compound, space group, theory, E_hull [meV/atom], cohesive energy [eV per atom], density [g/cm³], heat of formation with spin-orbit effects included [eV per atom]
RaH2Cl4, Fddd, r2SCAN+rVV10, 59, 3.23, 3.33, -1.574